Calculated properties

[r2SCAN+rVV10 with HSE06 band edges] lanthanum copper gallium selenide (La2CuGaSe5) [Cmc21, No. 36], Ga vacancy (V_Ga), in the growth that favours it most (remark: further charges may be stable): formation energy (charge +1, Fermi level at VBM) = 1.72 eV, formation energy (charge -1, Fermi level at VBM) = 2.49 eV, formation energy (charge -3, Fermi level at VBM) = 4.14 eV
[r2SCAN+rVV10] C2H10AlB5N2O10(010) surface [Pc, No. 7], terminated by H (out of OH), with O (out of OH) and H beneath: height of occupied surface states above the valence-band maximum (VBM) = 2.52 eV, direction-averaged surface stress (tensile positive) = -0.4 N/m
[r2SCAN+rVV10] cesium indium phosphide (Cs3InP2) [P-1, No. 2], (001) surface plane, Cs-terminated, with Cs and Cs beneath and, on the other side, Cs-terminated, with Cs and P beneath: mean E_surf = 0.28 J/m2, offset of the empty surface band minimum below the bulk CBM = 0.23 eV, mean direction-averaged surface stress (tensile positive) = 0.4 N/m
[r²SCAN] Ag5 Cl5 Hg4 P8(001) surface [C2/m, No. 12], terminated by half a layer of Ag, with 2 Cl beneath, from the bulk band edges: VBM depth below vacuum = 6.29 eV
[r2SCAN+rVV10 with HSE06 band edges] tetragonal silver indium diselenide, Se-on-In antisite defect (Se_In): (+/0) CTL above the VBM = 0.39 eV, (+/0) CTL below the CBM = 0.55 eV, (0/-) CTL above the VBM = 0.71 eV, (0/-) CTL below the CBM = 0.22 eV
[r2SCAN+rVV10] Gd2SiCl2 [P-3m1]: calculated electronic band gap = 0.14 eV
[r²SCAN] Zr3Pd2PtIn3 [P-62m], (11-20) surface, ending in half a plane of In over Pd2Pt and, on the other side, ending in half a plane of In over In: mean E_surf = 1.80 J/m2, mean direction-averaged surface stress (tensile positive) = 2.7 N/m
[r²SCAN] baddeleyite-type hafnia, S–Zr complex (S_O–Zr_Hf) (remark: S_O–Zr_Hf(+6) has rearranged away from the named sites; S_O–Zr_Hf(+6) may not be converged): (6+/4+) CTL above the VBM = 0.17 eV
[r²SCAN] cubic yttria, Ca–vacancy complex (Ca_Y–V_O): (+/0) CTL above the VBM = 2.68 eV, (0/-) CTL above the VBM = 3.91 eV
[r2SCAN with HSE06 band edges] LaY7O12 [C2/c], Mg on Y's site, site 4b at 0 0.5 0, in the growth that favours it most: midgap formation energy = 0.72 eV
[RPA+ on r2SCAN's orbitals] SiC (silicon carbide), vacancy-assisted diffusion of substitutional Sn on Si sites, 4H, net charge 0, unpaired electrons: 2 (remark: The program warned of lost_moment; this method missed its lab check): hopping barrier within the (0 0 1) plane = 6.26 eV
[r2SCAN+rVV10] sodium gallium protactinium chloride (NaGa2PaCl8) [P2/m, No. 10]: area-normalized exfoliation energy = 7.0 meV Å⁻², E_exf = 43 meV per atom, exfoliation energy without layer relaxation = 11.6 meV Å⁻², E_exf (lower-energy stacking) = 7.9 meV Å⁻²
[HSE] InO (indium monoxide) [I4/mmm, No. 139], In vacancy (V_In) (remark: further charges may be stable): (+/-) CTL above the VBM = 0.87 eV, (+/-) CTL below the CBM = 0.77 eV, (-/2-) CTL above the VBM = 1.50 eV, (-/2-) CTL below the CBM = 0.13 eV
[HSE] SrSeO3 (strontium selenite) [P21/c, No. 14], O self-interstitial (O_i) (remark: further charges may be stable): (0/2-) CTL above the VBM = 3.56 eV, (0/2-) CTL below the CBM = 2.33 eV
[r2SCAN+rVV10 with HSE06 band edges] ZnTe [F-43m], Zr on Zn's site (remark: further charges may be stable): N_unpaired (q = +2) = 0.00, N_unpaired (q = +1) = 1, N_unpaired (q = 0) = 2, N_unpaired (q = -2) = 0.00
[RPA+ on HSE06's orbitals] Al2O3 (aluminum oxide), vacancy-mediated O self-diffusion, corundum, doubly positive (remark: not checked against measurements): migration energy for a single jump over the shortest distance (2.53 Å) = 1.04 eV
[r²SCAN] strontium magnesium nitride (Sr2MgN2) [Ibam, No. 72], (010) surface plane, Sr-terminated, with N beneath, from the bulk band edges: VBM depth below vacuum = 2.16 eV
[HSE] α-As2Te3 [C2/m], (001) surface, ending in As over Te, from the bulk band edges: VBM depth below vacuum = 4.88 eV
[r²SCAN] Li4UO5 [I4/m], (001) surface, ending in Li4UO5 over Li4UO5: surface formation energy = 0.66 J/m2
[r²SCAN] ZrSiO4 [I41/amd], H migration by the interstitial mechanism, zircon-type, charge -1: energy barrier for three-dimensional migration = 0.38 eV
[r²SCAN] calcium chromium nickel arsenide (CaCrNiAs2) [I-4m2, No. 119], (001) surface plane, terminated by half a layer of Ca, with As beneath: outward displacement of the outermost Ca atoms relative to the slab centre = -0.60 angstrom
[PBE0] B1 magnesia, Li–vacancy complex (Li_Mg–V_Mg): (0/-) CTL above the VBM = 1.64 eV, (-/2-) CTL above the VBM = 1.72 eV, (2-/3-) CTL above the VBM = 2.12 eV
[HSE] Ca1 O7 P2 Pd1 [Imma, No. 74], C substitutional on O (C_O), site 16j at 0.22 0.14 0.44 (remark: further charges may be stable): (0/-) CTL above the VBM = 1.58 eV, (0/-) CTL below the CBM = 0.79 eV
[r²SCAN] NaNb3O8 (sodium triniobate) [Ibam, No. 72], (011) surface plane, O-terminated, with O beneath: outward displacement of the outermost O atoms relative to the slab centre = 0.18 angstrom